First-principles data

r2SCAN with hybrid band edges predicts that Ba0.6Al0.4O1.2 on a Si substrate (remark: a learned potential made the glass; this method failed its lab check) has a conduction band offset (CBO, Ba0.6Al0.4O1.2 relative to Si) of 1.59 eV.

r2SCAN+rVV10 with HSE06 band edges gives the Bi(0001)–BiOCl(001) interface an n-type Schottky barrier of -0.03 eV.

r2SCAN with hybrid band edges gives amorphous Nb0.9Hf0.1O2.45 on monolayer WS2 (remark: a learned potential made the glass; this method failed its lab check) a conduction band offset (CBO, Nb0.9Hf0.1O2.45 relative to WS2) of -0.112 eV.